DFT results

According to PET-OMAD-S (machine-learned potential), CSi3 in Pmmn, #59 has a lowest zone-center optical phonon frequency (negative if imaginary) of 154.0 1/cm.

At the PBEsol level, NaOsO3 in R-3c (remark: without LO-TO splitting) shows a highest optical phonon frequency at Γ of 744 1/cm.

According to r2SCAN, AlAuOSe in Cmme, #67 has a crystallographic density D_x of 8.307 g/cm³, a mean NN distance of 2.276 Å, a unit-cell parameter a of 5.147 Å, a b-axis lattice constant of 5.229 Å, a c-axis length of 9.475 Å and an average nearest-neighbor distance at the 4-coordinate Al site of 1.990 Å.

According to HSE06, GaAlIn2SbAs3 in Pmm2, #25 has a m_e* of 0.06 m0.

At the PBEsol+D3(BJ) level, Ba2C3 in Pnnm, #58 shows a calculated minimum direct band gap of 1.012 eV.

According to r2SCAN, Li2GeSe2Te in Imm2 (+3% biaxial strain in the (001) plane) has a calculated minimum direct band gap of 1.214 eV.

At the HSE06 level, Hf4CN3 in P-3m1, #164 (at the lattice parameters of Nb4CN3) shows an electronic DOS in a window of about ±0.2 eV centered on the Fermi energy of 0.204 states/eV per atom.

According to TASK, LiC2N2Br in C2/m (remark: doubtful) has a m_h* (harmonic average over directions) of 1.874 m0.